surface reaction SiBrCl3(a) → SiBrCl2(a) + Cl(a) on the Si termination of HfSi(210) (unit cell axes b < c < a) | optB88-vdW//rev-vdW-DF2 (remark: not checked against measurements) | reaction energy for separately adsorbed reactants and products: -2.31 eV
TaB2 (tantalum diboride) (P6/mmm), vacancy-mediated Na diffusion, substitutional on the Ta site, paired with V_Ta | optB86b-vdW on r2SCAN geometries (remark: not checked against measurements; a structure wasn't relaxed in its final electronic state; activation energies built on it missed their lab check) | migration energy in the (001) plane: 6.55 eV | upper bound on the migration barrier for three-dimensional diffusion: 8.67 eV | energy of the highest solute–vacancy exchange transition state above the lowest-energy solute–vacancy pair: 3.34 eV